Computed values

When MoZrN<sub>2</sub> (P-6, #174) is calculated with DFT (PBEsol), the density ρ is 7.831 g/cm³, the mean nearest-neighbour (NN) spacing is 2.113 angstrom, the lattice parameter a is 5.214 angstrom, the unit-cell parameter c is 5.816 angstrom and the avg. NN distance at the Mo site (6 neighbors) is 2.131 angstrom.